Calculations on an O atom (bonded to 2 Ga and 1 Zn; to 1 In, 1 Ga and 1 Zn without the defect; 3.66 Å from the defect) at an O vacancy holding two H (charge 0; as one H on metal and a hydroxyl; the missing O was bonded to 3 In; nearest metals In at 2.0 Å, In at 2.1 Å, In at 2.3 Å, Zn at 3.0 Å and Zn at 3.2 Å) in amorphous-phase InGaZnO4 with HSE06 on r2SCAN geometries (remark: such values missed their lab check; a learned potential made the glass; it may ionize in a larger cell; includes a lasting rearrangement of the glass) yield a quadrupole coupling C_Q of ¹⁷O of 4.90 MHz.